Task: estimate the r²SCAN result for the rhodium platinum indium boride Rh2PtInB (space group P4/mmm).
Answer: atomic volume 14 A^3/atom

Task: estimate the PET-OMAD-S (machine-learned potential) result for the beryllium cadmium tin phosphide BeCdSn2P4 (space group I-4).
Answer: atomic volume 22 A^3/atom